Simulation summary

* RbHS (Cmcm), neutral Rb vacancy, 24-atom cell: DFT (r2SCAN) calculated widest band gap in the vicinity of the Fermi level 3.593 eV, calculated energy gap between occupied and unoccupied states 0.000 eV
* K$_2$NaInBr$_4$ (P2/m): hybrid DFT (HSE06) calculated widest band gap in the vicinity of the Fermi level 3.689 eV, calculated energy gap between occupied and unoccupied states 3.689 eV